At the optB88-vdW level, a neutral H interstitial in HfTiSi₄ (Pmma, orthorhombic) (48-site supercell, all Δμ = 0 relative to the elemental phases) (remark: doubtful: it includes the strain energy of another functional's geometry) shows a formation energy of 1.17 eV.
At the MS0 level, MnGeCl₄ (C2/m, monoclinic) (remark: doubtful) shows an effective mass of electrons of 2.06 mₑ.
At the HSE level, As substituting for Hg in Cu2HgSnS4 (I-42m) (1 in 4) (remark: doubtful) shows a net μ_spin per cell of 0.250 μ_B and a maximum site-projected spin moment of 0.044 μ_B.
At the GGA-PBEsol level, a (100) slab of RuNi₄Al₅ (C2/m, monoclinic) (film thickness 5.9 Å) shows an E_vac − E_F of 4.40 eV.
According to HSE, a neutral K monovacancy (site 1 of 2) in K₂TiNbO₆ (P4mm, tetragonal) (30-atom simulation cell) has a N(E) within ~0.4 eV of E_F of 0.101 states/eV per atom, a spin polarisation near the Fermi level of -77.07 %, a net μ_spin per cell of 3.999 μ_B and a maximum site-projected spin moment of 0.725 μ_B.
At the RS-DDH level, Br substituting for Cl in ZnN₄H₈Cl₂ (C2/m, monoclinic) (1 in every 6 substituted) shows a calculated largest gap near E_F of 7.600 eV and a calculated E_LUMO − E_HOMO of 7.600 eV.
At the PBEsol+DMFT level, Ru substituting for Ta (6-fold site) in LiSrHTa₂O₇ (Ama2, orthorhombic) (with 25% ruthenium) shows a highest long-lived on-site d-electron moment in the paramagnetic (PM) phase of 2.314 μ_B and a largest instantaneous d-shell magnetic moment of 2.637 μ_B.
According to DFT-LDA, P substituting for Se (site 1 of 3) in Rb₂Sb₂SSe₃ (P1, triclinic) (1 in every 12 substituted) (remark: doubtful: it includes the strain energy of another functional's geometry) has a ΔE_sub of 1.97 eV.
At the GGA-PBEsol level, a (112̄0) slab of CsRbO (R3m, rhombohedral) (film thickness 10.3 Å) shows an electron affinity (EA) of 1.57 eV.
At the rVV10 level, a 2D sheet of Hf₂Sn₃Se₁₀ (C2/m, monoclinic) (1 monolayer) shows a mean distance to the closest neighbouring atom of 2.728 angstrom, a distance between the outermost atomic planes of 3.336 angstrom, a unit-cell edge length a of 3.818 angstrom and a length of lattice vector b of 17.10 angstrom.
At the HSE level, Ga substituting for Sn in Ba₃LaSn₂O₉ (P3̄m1, trigonal) (1 in every 4 substituted) shows a N(E) within ~0.4 eV of E_F of 0.619 states/eV per atom.
According to PET-MAD-S 1.6 (machine-learned potential), a neutral Au monovacancy (8-fold site) in Au₈Ga₂Sb (P1̄, triclinic) (33-site supercell, all Δμ = 0 relative to the elemental phases) has a formation energy of -0.17 eV.
At the DFT-LDA level, GeSiC (Cm, monoclinic) shows a N(E) within ~0.4 eV of E_F of 0.121 states/eV per atom.
At the GGA-PBEsol level, a (110) slab of Hf₄CN₃ (P4/mmm, tetragonal) (film thickness 11.3 Å) shows an E_vac − E_F of 2.52 eV.
At the r²SCAN level, a (100) slab of HfAgGe₂ (P4/nmm, tetragonal) (film thickness 7.7 Å) shows a N(E) within ~0.2 eV of E_F of 0.507 states/eV per atom.
At the HSE level, a (110) surface slab of CaYS₂ (≈11-Å-thick layer, film plane {100} in the underlying cubic frame) shows a N(E) within ~0.2 eV of E_F of 0.198 states/eV per atom.
According to GGA-PBEsol, the (0001) surface of Sn2Se3 (R-3c) (13.0 Å film) has a N(E) within ~0.2 eV of E_F of 0.320 states/eV per atom.
According to r²SCAN, a neutral Ca-on-Pd antisite defect in Ca₃Pd₂ (R3̄, rhombohedral) (30-atom simulation cell) has an average outward relaxation of the first-neighbor shell around the defect of 0.233 angstrom and a largest displacement of a host atom of 0.505 angstrom.
At the HSE level, a neutral Ga vacancy in ScV2Ga4 (I4/mmm) (28-atom cell) shows a N(E) within ~0.4 eV of E_F of 0.439 states/eV per atom.
At the r²SCAN level, a neutral Sr monovacancy in Sr₂InSbO₆ (C2/m, monoclinic) (30-atom simulation cell) shows an average outward relaxation of the first-neighbor shell around the defect of 0.217 angstrom and a largest displacement of a host atom of 0.251 angstrom.
At the LAK level, K₂LaRuO₆ (Fm3̄m, cubic) shows a N(E) within ~0.4 eV of E_F of 0.498 states/eV per atom.
At the HSE level, the (001) surface of Au2Cu3Al2 (C2/m) (6.3 Å film) shows an E_vac − E_F of 4.28 eV.
According to r2SCAN+rVV10, Rh substituting for Pb in PbO (P4/nmm, tetragonal) (1 in every 16 substituted) (remark: doubtful: it includes the strain energy of another functional's geometry) has a ΔE_sub of 2.55 eV.
According to r²SCAN, Al substituting for Si in Zr₅Sn₃Si (P6₃/mcm, hexagonal) (1 in every 4 substituted) has a N(E) within ~0.4 eV of E_F of 0.575 states/eV per atom.